Simulation summary

cubic Ir (space group No. 225), free-standing 1.35 nm thick (100) film, 7-layer slab at 300 K, current in the [011] direction / r2SCAN meta-GGA (remark: not checked against measurements) / ballistic conductance per unit width G/W 29.5 G₀/nm / ballistic conductance normalised to cross-sectional area 1.69 ×10¹⁵ S/m² / ratio of ballistic conductance per cross-sectional area to that of the bulk 0.844 / σ/σ_bulk (same constant τ) 0.686